When the V_O-La_Al associate in α-Al2O3 [R-3c, No. 167] (charge -1, spin 1/2, about C1 symmetry, nucleus: Al with 5 O at 1.85 to 2.08 Å, 2.85 Å from the atom with the most spin) is calculated with r2SCAN on HSE06 geometries (remark: the isotropic part lacks core polarization), the ²⁷Al isotropic hyperfine coupling constant is 240 MHz and the axial part b of the aluminum-27 hyperfine interaction (A∥ = A_iso + 2b) is 10.1 MHz.

When the H_i-Zr_Al associate in wurtzite AlN [P63mc, No. 186] (charge +1, spin 1/2, about Cs symmetry, nucleus: Al with 4 N at 1.88 to 1.90 Å, 3.92 Å from the atom with the most spin, mean of 2 alike) is calculated with PBEsol on HSE06 geometries (remark: this charge is never the stable one; the isotropic part lacks core polarization), the ²⁷Al isotropic hyperfine coupling constant is 27.4 MHz and the axial part b of the aluminum-27 hyperfine interaction (A∥ = A_iso + 2b) is 3.18 MHz.